crystal & space group & case & theory & surface energy γ [J/m2] \\
\hline
half-Heusler ScPdSb(1 1 0) slab & F-43m, No. 216 & 4.4 Å thick film & DFT (r2SCAN) & 1.24 \\
monoclinic Y2AlSnGe2(1 0 0) slab & C2/m, No. 12 & 10.4 Å thick film & DFT-PBE & 1.05 \\